We ran r2SCAN meta-GGA on ZrScP (Pnma) and found that its energy of formation is -1.16 eV per atom. We ran r2SCAN+rVV10 on CdLiSb (F-43m) and found that its energy of formation is -0.45 eV per atom.